We ran PBEsol on Cs2SeF2Br2Cl2 in No. 69 (remark: doubtful: the cell and its end members may not have kept one structure) and found that its mixing enthalpy with respect to I4/mmm Cs2SeF2Cl4 and I4/mmm Cs2SeF2Br4 is 0.810 meV/atom.